Computed values

With r2SCAN, we obtain for a Ga atom (bonded to 4 O; 3.43 Å from the defect) (the lower in shift of 2 such) at an O vacancy with one H 2.4 Å away (charge -1; as H on metal; the missing O was bonded to 4 Ga; the metals nearest to the vacant site are Ga at 1.2 Å, Ga at 1.5 Å, Ga at 3.2 Å, Ga at 3.4 Å and Ga at 3.4 Å) in amorphous Ga2O3 (a-Ga2O3) (remark: not checked against measurements; a learned potential made the glass; metals trap two of the electrons; without the cell's charged background, about 0.2 eV higher per unit of positive charge; with the core hole its sign may differ) an initial-state chemical shift of the Ga 1s binding energy from its mean in the defect-free film of 0.06 eV and a Ga 1s binding energy shift in the initial-state approximation, relative to the same atom without the defect of -0.12 eV.

Calculations on an O atom (bonded to 1 In and 3 Ga; 2.51 Å from the defect) at an O vacancy with one H 2.7 Å away (charge -1; as H on metal; the missing O was bonded to 1 In and 2 Ga; the metals nearest to the vacant site are Ga at 0.8 Å, In at 2.3 Å, Ga at 2.8 Å, Ga at 3.2 Å and Ga at 3.5 Å) in amorphous In-Ga-O with In:Ga = 1:2 with LAK on r²SCAN geometries (remark: such values missed their lab check; a learned potential made the glass; metals trap two of the electrons, and in HSE06 such forms are almost never as stable as charge +1) yield an electric quadrupole coupling constant C_Q of the O-17 nucleus of 2.54 MHz.

With RPBE, we obtain for diffusion of Hf along the fcc Cu Σ5 (210)[001] symmetric tilt GB (remark: the same calculation in r2SCAN missed its lab check) an activation energy for diffusion along [001] (including any defect formation energy) of 1.43 eV, an activation energy for diffusion along [1-20] (including any defect formation energy) of 1.71 eV, an activation energy in the easiest direction minus the bulk value of -0.02 eV and a Qgb,min − Q_bulk + E_seg of -0.96 eV.

With r2SCAN, we obtain for C at an interstitial site in m-ZrO2 (spin magnetic moments of 0 and 1 μB in charge states 0 and -1, respectively, metastable in charge state 0) (remark: one charge is never the lowest (negative U); such energies were too low in their lab check) a vertical optical ionization energy, electron to the conduction band, initial charge state -1 of 2.64 eV.

With PBEsol ΔSCF on HSE06 geometries, we obtain for an Al atom (bonded to 4 O at 1.78 to 1.86 Å and 1 Cl at 2.49 Å; bonded to the added Cl; at the interface) at an O vacancy with added 2 Cl (charge +2; 1.2 Å into the amorphous InGaZnO4 from the interface) in a stack of a-Al2O3-coated a-InGaZnO4 (remark: atoms' shifts narrowly missed their lab check; one small model of the interface; includes a wider rearrangement of the stack; the frozen core made Al's shifts 12% off in test molecules) an Al 2p binding energy shift relative to the average inside the defect-free amorphous Al2O3 of 0.69 eV, an initial-state Al 2p CLS vs. the mean line of the defect-free a-Al2O3 interior of 0.91 eV and a final-state relaxation component of the aluminum 2p photoemission shift from the average line inside the amorphous Al2O3 before the defect is introduced of -0.22 eV.

With HSE06 ΔSCF on r²SCAN geometries, we obtain for an O atom (neighbours In at 2.11 Å (which has 5 O), In at 2.25 Å (6 O), In at 2.30 Å (5 O), In at 2.34 Å (6 O); 2.25 Å from the defect) at an O vacancy (charge +2; the missing O was bonded to 4 In; nearest metals In at 2.3 Å, In at 2.7 Å, In at 2.7 Å, In at 2.8 Å and In at 3.4 Å) in amorphous In-Zn oxide (In:Zn = 5:1) (remark: not checked against measurements; a learned potential made the glass; without the cell's charged background, about 0.2 eV higher per unit of positive charge) a XPS chemical shift ΔEb of the O 1s level relative to its mean in the defect-free film of 0.96 eV.

With r²SCAN+rVV10//rev-vdW-DF2, we obtain for cleavage of Si3H8* into SiH3SiHSiH3* + H* on a NbSi2(10-12) slab terminated by Si and pre-covered by 7.8 CH3O per nm² (slab cell with a surface area of 1.53 nm²) (remark: the same calculation in rev-vdW-DF2 missed its lab check on clean surfaces' barriers; the surface itself rearranges; the layer rearranges into a higher form than its reference, and a lower one may exist; the barrier may be too low, as DFT didn't follow the whole path) a reverse Ea relative to isolated adsorbed products of 1.41 eV.

With HSE06, we obtain for the B-Mg pair (B_Ga–Mg_Ga) in alpha-GaN (charge 0, spin 1/2, about C1 symmetry, nucleus: B with 3 N at 1.48 to 1.55 Å, part of the defect, 2.79 Å from the atom with the most spin) (remark: in a test radical the isotropic part was over 25% off the all-electron value) an a_iso(¹¹B) of -0.68 MHz and a ¹¹B anisotropic hyperfine constant b (A∥ = a + 2b) of 0.67 MHz.

With r²SCAN with half a core hole, we obtain for the mean spectrum of 8 random O atoms in a-In–Ga–Zn–O with cation ratio In:Ga:Zn = 1:3:6 (pristine, quenched model 8, 1 eV broadening, energies calibrated against the measured ZnO peak) (remark: such values missed their lab check; a learned potential made the glass) an O K-edge absorption threshold (taken at a cross-section of 0.25 Mb) of 532.12 eV, a center of mass of the O K-edge XAS spectrum between 528 and 548 eV of 538.87 eV and an O K-edge NEXAFS peak energy (sole peak) of 537.4 eV.

With PBE0-D3(BJ) on r²SCAN+rVV10 geometries, we obtain for the reaction Si-O + H2O → Si-OH + H-O of one molecule with one Si-O bond in non-crystalline TiSi2O6 (one representative site, d(Si–O) = 1.61 Å, ∠Si–O–Si = 155°, attacked Si bound to 4 O, leaving O to 2 Si) (remark: not checked against measurements; a learned potential made the glass; other bonds change too; the search is unsure in glasses with a metal) an insertion energy of the intact molecule from the gas phase to a site beside the bond in the empty glass of -0.47 eV.

Calculations on the C-Ga pair (C_O–Ga_Al) in alpha-Al2O3 (minimum-energy configuration at every charge state) with HSE06 (remark: the supercell may bias an open shell's anisotropy; not checked against measurements) yield an algebraically smallest eigenvalue of Pij, the elastic dipole tensor, in the -1 charge state with EF at the valence-band edge (positive if the crystal expands) of 7.5 eV, an intermediate principal double-force moment of the defect (elastic dipole, positive = expansive), charge -1, Fermi level at the top of the valence band of 19.0 eV and a highest elastic dipole principal value for the defect with charge -1, Fermi level at the top of the valence band (expansion positive) of 21.0 eV.

Calculations on the abstraction reaction Ta(CH3O)5 + F → Ta(CH3O)4(HCHO) + HF in the gas phase with ωB97X-D3(BJ) yield an entropy of the doublet transition state relative to the separated reactants at 298 K and 1 bar of -145.3 J/(mol K) and a ZPVE term in the enthalpy barrier for the doublet channel with respect to infinitely separated reactants of -10.0 kJ mol⁻¹.

Calculations on Mg segregated to the Rh(111)/Ru(0001) coherent interface (most stable site, 1 solute atom per 0.75 nm² of interface area, commensurate at 1:1 surface cells, rotation 0°, ε(Ru) = -0.6% and -0.6%) with r2SCAN (remark: an idealized interface, with no sites tried inside the Ru) yield a distance from the Mg solute to the nearest Rh atom of 2.70 angstrom, a QTAIM charge of the Mg solute of 1.61 e and a Voronoi volume of the Mg solute of 14.1 Å³.

With r2SCAN, we obtain for the 11 O atoms (those within 4 Å of the defect) at an O vacancy (charge +2; the missing O was bonded to 3 In; nearest metals In at 2.2 Å, In at 2.5 Å, In at 3.1 Å, Ga at 3.5 Å and In at 3.5 Å) in a-In–Ga–Zn–O with cation ratio In:Ga:Zn = 3:1:1 (remark: not checked against measurements; a learned potential made the glass; without the cell's charged background, about 0.2 eV higher per unit of positive charge) an initial-state ⟨EB(defect) − EB(no defect)⟩ for the O 1s level of the same atoms of 0.26 eV.

Calculations on gaseous SnI3 (name: tin triiodide) with G0W0@ωB97X-D3(BJ)//ωB97X-D3(BJ) (remark: not checked against measurements) yield an IE of occupied level 7, numbered from the top with degenerate levels merged of 11.6 eV, an IE of occupied level 8, numbered from the top with degenerate levels merged of 11.9 eV, an IE of occupied level 9, numbered from the top with degenerate levels merged of 15.2 eV, an IE of occupied level 10, numbered from the top with degenerate levels merged of 15.7 eV, an IE of occupied level 11, numbered from the top with degenerate levels merged of 21.1 eV and an IE of occupied level 12, numbered from the top with degenerate levels merged of 21.8 eV.

Calculations on an adlayer of Cp on Al/Cu-terminated θ-CuAl2(101) (slab cell with a surface area of 1.88 nm²) with rev-vdW-DF2 (remark: not checked against measurements; lies above a mixture of thinner and denser layers in rev-vdW-DF2) yield a mean energy of formation per adsorbate from CH4(g) and H2(g) at 2.7 per nm² of 5.39 eV.